First-principles data

## surface reaction HCOOH_ads → CHOH_ads + O_ads on Mo(110) with 6.2 × 10¹⁴ cm⁻² of preadsorbed O, 1.12 nm² surface supercell
RPBE//rev-vdW-DF2 results
remark: the barrier may be too high, as the path starts above the reactants' lowest state
intrinsic activation energy of the surface step, from the adsorbed reactant: 0.36 eV